{"formula": "hexagonal Y₄GeN₃", "sg": "P6₃/mmc", "xc": "r2SCAN meta-GGA", "elastic constant C11 [GPa]": 253, "elastic constant C12 [GPa]": 72.1, "elastic constant C13 [GPa]": 73.1, "elastic constant C33 [GPa]": 256, "elastic constant C44 [GPa]": 91.8}
{"formula": "monoclinic V₆P₂N", "sg": "C2/m", "xc": "r2SCAN meta-GGA", "bare Drude plasma energy [eV]": 3.38, "smallest principal Drude plasma energy ħω_p [eV]": 3.02, "lowest plasmon energy ħω_pl [eV]": 21.16, "plasmonic quality factor −ε_1/ε_2 at 633 nm": 0.04, "solar absorptance of an opaque sample [%]": 39, "light transmittance τ_v of a 10 nm layer [%]": 19}
{"formula": "trigonal Ti₃SIBr₆", "sg": "P3m1", "xc": "r2SCAN+U+rVV10", "volume [Å3/atom]": 28}
{"formula": "orthorhombic GaLa₃Se₂", "sg": "Immm", "xc": "r2SCAN+rVV10", "elastic shear modulus [GPa]": 35.3, "Young's modulus [GPa]": 89.6, "lateral contraction ratio ν": 0.27, "theoretical density [g/cm3]": 6.11, "incompressibility K [GPa]": 64.8, "elastic anisotropy (universal index)": 1.9}